DFT results

Formula & Symmetry & Functional & Remark & Formation energy referenced to the Fm$\bar{3}$m phases of CsF and CsI [meV per atom] \\
\hline
Cs$_{2}$IF & P4/mmm, #123 & PBE0 & doubtful: it includes the strain energy of another functional's geometry & 218.9 \\